We ran PBE on Ga2PAs (P3m1) (remark: doubtful: it includes the strain energy of another functional's geometry) and found that its formation energy from the elements is -0.3 eV/atom.
We ran PET-MAD-S 1.6 (machine-learned potential) on B2 AuMg (Pm-3m, cubic) and found that its formation energy from the elements is -0.6 eV/atom.
When PdTh (Pnma, orthorhombic) is calculated with PET-OMat-S (machine-learned potential), the formation energy from the elements is -0.8 eV/atom.
When Al4As2PSb (P3m1, trigonal) is calculated with PBE, the formation energy from the elements is -0.4 eV/atom.
We ran PBE on Pb3Cd3SeS2Te3 (Cm) and found that its formation energy from the elements is -0.4 eV/atom.
We ran LDA on CGe3Si3Sn (Pm, monoclinic) and found that its formation energy from the elements is 0.3 eV/atom.
When Si7Sn (Cmm2, orthorhombic) is calculated with PBEsol, the formation energy from the elements is 0.2 eV/atom.
We ran SevenNet-0 (machine-learned potential) on K2ReI6 (potassium hexaiodorhenate) (Fm-3m, cubic) and found that its formation energy from the elements is -0.8 eV/atom.
We ran PBE+D3(BJ) on HfS4Zr (P2/m, monoclinic) and found that its formation energy from the elements is -1.7 eV/atom.
We ran PBEsol+D3(BJ) on Cd2S3TeZn2 (P3m1, trigonal) (remark: doubtful: it includes the strain energy of another functional's geometry) and found that its formation energy from the elements is -0.5 eV/atom.
When PtSe2Te2Ti (Cm, monoclinic) is calculated with r2SCAN (remark: doubtful: it includes the strain energy of another functional's geometry), the formation energy from the elements is -0.7 eV/atom.
When Ag5HgScZr (Amm2, orthorhombic) is calculated with MACE-MPA-0 (machine-learned potential), the formation energy from the elements is -0.1 eV/atom.
When CGePbSi (I212121, orthorhombic) is calculated with PBEsol, the formation energy from the elements is 0.6 eV/atom.
When NbO8TaTi2 (Immm, orthorhombic) is calculated with MS2 (remark: doubtful: it includes the strain energy of another functional's geometry), the formation energy from the elements is -3.0 eV/atom.
We ran PBEsol on Ga2GeO7Si (Cm, monoclinic) and found that its formation energy from the elements is -2.1 eV/atom.
We ran LDA on AgAu3InY (R3m, rhombohedral) and found that its formation energy from the elements is -0.5 eV/atom.